Rb2PdBr3F (Amm2) was studied in r2SCAN+rVV10, where its Bader volume averaged over Rb sites equals 26.6 Å³, its Bader volume averaged over Pd sites equals 22.3 Å³, its Bader volume averaged over Br sites equals 37.0 Å³ and its Bader volume averaged over F sites equals 16.0 Å³.

GaCu₃Pd₄ (I4/mmm) was studied in r2SCAN, where its Bader volume averaged over Pd sites equals 15.8 Å³, its Bader volume averaged over Cu sites equals 11.0 Å³ and its Bader volume averaged over Ga sites equals 11.2 Å³.

Within r2SCAN, Rh₃HfB (Pm3̄m) is found to have a Bader volume averaged over Hf sites of 13.0 Å³, a Bader volume averaged over Rh sites of 16.6 Å³ and a Bader volume averaged over B sites of 5.9 Å³.

Within r2SCAN, Sn₈PtLa₄ (Pmm2) is found to have a Bader volume averaged over La sites of 24.2 Å³, a Bader volume averaged over Pt sites of 26.2 Å³ and a Bader volume averaged over Sn sites of 31.2 Å³.

RhTe₂S₆ (C2/m) was studied in r2SCAN+rVV10, where its Bader volume averaged over Rh sites equals 13.9 Å³, its Bader volume averaged over Te sites equals 19.7 Å³ and its Bader volume averaged over S sites equals 25.1 Å³.

In₃Au₂AgY₂Sr (Amm2) was studied in r2SCAN, where its Bader volume averaged over Sr sites equals 18.2 Å³, its Bader volume averaged over Y sites equals 16.6 Å³, its Bader volume averaged over Ag sites equals 23.4 Å³, its Bader volume averaged over Au sites equals 31.0 Å³ and its Bader volume averaged over In sites equals 26.0 Å³.

Within r2SCAN, cubic Laves phase Pd₂Sr is found to have a Bader volume averaged over Sr sites of 17.8 Å³ and a Bader volume averaged over Pd sites of 21.4 Å³.

Within r2SCAN+rVV10, C14H19NO (C2) is found to have a Bader volume averaged over C sites of 9.7 Å³, a Bader volume averaged over H sites of 6.4 Å³, a Bader volume averaged over O sites of 17.2 Å³ and a Bader volume averaged over N sites of 16.8 Å³.